Computed values

Task: estimate the DFT-HSE06 result for GdDyH2Br4 (#187) (remark: 4f levels left out).
Answer: calculated minimum direct band gap 4.60 eV

Task: estimate the DFT-HSE06 result for ZrCoRuAl (#216).
Answer: calculated minimum direct band gap 0.90 eV

Task: estimate the DFT-HSE06 result for Ba2MgReO6 (Fm-3m).
Answer: calculated minimum direct band gap 1.28 eV

Q: What does DFT-HSE06 give for CrTaS4 (#10)?
A: The calculated minimum direct band gap is 0.22 eV.

Task: estimate the DFT-r2SCAN result for TlPuVO6 (#5).
Answer: calculated minimum direct band gap 1.46 eV and calculated SOC-corrected band gap 1.37 eV

Task: estimate the DFT-HSE06 result for BaLaRhO4 (#107).
Answer: calculated minimum direct band gap 2.51 eV, calculated SOC-corrected band gap 1.56 eV and calculated E_g^dir (with SOC) 2.47 eV

Q: What does DFT-HSE06 give for RbKNbF6 (P-31c)?
A: The calculated minimum direct band gap is 2.47 eV.

Q: What does DFT-HSE06 give for CmTlPo2 (R-3m)?
A: The calculated minimum direct band gap is 0.91 eV.